DFT results

Crystal & System & Theory & Remark & Result \\
\hline
a shorted capacitor of tetragonal (P4mm) BaTiO3 (001) between VO2-ended SrVO3(001) electrodes & 17 cation planes thick, ending in BaO, cubic perovskite SrVO3 strained to fit the film, abrupt single-domain model, at the interface that the polarization points toward & r2SCAN+rVV10 & not checked against measurements & 2D density of O(film)···V(electrode) close contacts 6.4 per nm²; minimum distance between O in the film and V in the electrode 2.02 Å; average length of interfacial contacts between O atoms of the film and V atoms of the electrode 2.02 Å; 2D density of Ba(film)···O(electrode) close contacts 25.4 per nm²; minimum distance between Ba in the film and O in the electrode 2.79 Å; average length of interfacial contacts between Ba atoms of the film and O atoms of the electrode 2.79 Å \\
short-circuited V/BaTiO₃/V heterostructure (tetragonal P4mm film, all layers (001)-oriented) & 17 cation planes thick, ending in BaO, bcc V strained to fit the film, abrupt single-domain model, polarity named as it started, at the interface that the polarization points away from & r2SCAN+rVV10 & not checked against measurements; the electrode is strained by up to 5.9%; the film lost most of its polarization as it relaxed & 2D density of O(film)···V(electrode) close contacts 6.4 per nm²; minimum distance between O in the film and V in the electrode 1.81 Å; average length of interfacial contacts between O atoms of the film and V atoms of the electrode 1.81 Å; 2D density of Ba(film)···V(electrode) close contacts 31.8 per nm²; minimum distance between Ba in the film and V in the electrode 2.87 Å; average length of interfacial contacts between Ba atoms of the film and V atoms of the electrode 3.48 Å \\